DFT results

compound  symmetry  method  remark  result
FeBi2  I4/mcm  PBEsol  -  B0 78 GPa
orthorhombic CoCs₂Pd₂S₄  Fmmm, #69  PBEsol  -  calculated energy gap 0.00 eV
trigonal Cd₃SeTe₂  P3m1, #156  r2SCAN  without LO-TO splitting  maximum zone-center phonon frequency (no LO-TO splitting) 179 cm-1
hexagonal N₅Nb₃V₂  P6̄m2, #187  PET-OMat-S (machine-learned potential)  -  V/N 10.2 Å^3/atom